First-principles data

1. bixbyite indium oxide, substitutional cadmium impurity at the indium site (Cd<sub>In</sub>), In sublattice position coordinated by 6 O atoms, mean separation 2.19 Å, total spin magnetization 1 μB (charge state 0), 0 μB (charge state -1): HISS (remark: this method missed its lab check) (0/-) acceptor level above the valence band 1.04 eV, (0/-) acceptor level below the conduction band 2.50 eV
2. AlN (aluminum nitride), calcium–calcium defect pair (Ca<sub>Al</sub>–Ca<sub>Al</sub>), charge-state-specific ground-state geometry: HSE06 (remark: not checked against measurements) (0/-) acceptor level above the valence band 0.99 eV, shift per unit pressure of the (0/-1) defect level measured from the valence band edge, E<sub>T</sub> − E<sub>V</sub> 5 meV/GPa, ∂(E<sub>CBM</sub> − ε(0/-1))/∂P 39 meV/GPa
3. MgZnO2 (Pmc21), interstitial F, an ordered alloy: DD-RSH-CAM (remark: a lower state may be missing; the guest may have taken a host atom's site; the host's gap may be too wide; this method missed its lab check) (+/-) transition level above the valence band 3.00 eV, (+/-) transition level below the conduction band 2.73 eV
4. anatase titanium dioxide, substitutional yttrium impurity at the titanium site (Y<sub>Ti</sub>), spin state with total moment 2 μB for defect charge +1 and 1 μB for defect charge 0: HSE06 (remark: the same atoms are lower as another defect; the host itself traps this carrier about as well) (+/0) donor level above the valence band 0.89 eV, (+/0) donor level below the conduction band 2.79 eV
5. indium aluminum phosphide InAl<sub>3</sub>P<sub>4</sub> (P-43m), substitutional carbon impurity at the phosphorus site (C<sub>P</sub>), chemically ordered alloy: HSE06 + a hydrogenic model with r2SCAN's band mass (remark: the host's gap may be too narrow; not checked against measurements) (0/-) acceptor level above the valence band 0.14 eV, (0/-) acceptor level below the conduction band 2.26 eV
6. InP (indium phosphide), substitutional antimony impurity at the indium site (Sb<sub>In</sub>), spin state with total moment 0 μB for defect charge +2 and 1 μB for defect charge +1: r2SCAN (remark: this method missed its lab check) (2+/+) double donor level above the valence band 0.55 eV, (2+/+) double donor level below the conduction band 0.48 eV
7. monoclinic ZrO2 (P21/c), Mg on Zr's site next to Nb on Zr's site, in its lowest form at each charge: HSE06 (remark: the pair may not be bound; not checked against measurements) (2-/3-) triple acceptor level above the valence band 4.89 eV, shift per unit pressure of the (-2/-3) defect level measured from the valence band edge, E<sub>T</sub> − E<sub>V</sub> 24 meV/GPa, ∂(E<sub>CBM</sub> − ε(-2/-3))/∂P -28 meV/GPa
8. single Ir impurity in porous organosilicate glass (SiCOH) with methyl groups numbering two-thirds of the Si atoms, mean of per-cell minimum-energy sites: DD-PBE0 on r2SCAN geometries (remark: not checked against measurements; the glass is a bond-switching model) (+/0) donor level above the valence band 5.50 eV, (0/-) acceptor level above the valence band 7.03 eV